Calculated properties

r²SCAN predicts that monoclinic Li<sub>2</sub>Ca<sub>5</sub>F<sub>12</sub> (C2/m, No. 12) has a principal component of the electric field gradient at the lithium site of -0.068 ×10²¹ V/m², an electric field gradient asymmetry η at the lithium nucleus of 0.13, a Li quadrupolar coupling constant C<sub>Q</sub> (absolute value) of 0.066 MHz and a max. NQR freq. (Li) of 0.033 MHz. r²SCAN gives tetragonal BaAg<sub>2</sub>Zn<sub>4</sub> (I4/mmm, No. 139) a principal component of the electric field gradient at the zinc site of -2.57 ×10²¹ V/m², an electric field gradient asymmetry η at the zinc nucleus of 0.57, a Zn quadrupolar coupling constant C<sub>Q</sub> (absolute value) of 7.59 MHz and a max. NQR freq. (Zn) of 2.15 MHz. r²SCAN predicts that trigonal Ba<sub>2</sub>SrAu<sub>3</sub> (P-3m1, No. 164) has a principal component of the electric field gradient at the strontium site of -0.22 ×10²¹ V/m², an electric field gradient asymmetry η at the strontium nucleus of 0.00, a Sr quadrupolar coupling constant C<sub>Q</sub> (absolute value) of 1.61 MHz and a max. NQR freq. (Sr) of 0.268 MHz. r²SCAN predicts that FePtAl2 (P4/mmm) has a principal component of the electric field gradient at the iron site of -6.00 ×10²¹ V/m², an electric field gradient asymmetry η at the iron nucleus of 0.00, a principal component of the electric field gradient at the aluminum site of -0.44 ×10²¹ V/m², an electric field gradient asymmetry η at the aluminum nucleus of 0.60, an Al quadrupolar coupling constant C<sub>Q</sub> (absolute value) of 1.54 MHz and a max. NQR freq. (Al) of 0.436 MHz.